First-principles data

HISS predicts that H interstitial near the amorphous HfO2/amorphous In2O3 interface (0.6 Å into the amorphous In2O3 from interface 1, bonded to 1 O at charge +1, bonded to 2 Hf + 1 In at charge -1) (remark: one site in one model; one charge is only metastable; its depth differs with its charge; the same calculation in HSE06 missed its lab check) has a transition level above valence band of amorphous In2O3 (+1/0) of 6.15 eV and a transition level above valence band of amorphous In2O3 (+1/-1) of 3.73 eV.